Simulation summary

K2AgAlCl6 [Fm-3m] | HSE06 | calculated band gap: 3.7 eV
CsCl-type ZrCu, +1.5% biaxial strain in the (001) plane | LDA | calculated band gap: 0.0 eV
Ge3Si [P3m1], -1.5% uniaxial strain along [0001] | PW91 | calculated band gap: 0.0 eV
InAlAsP [P3m1] | HSE06 | calculated band gap: 1.8 eV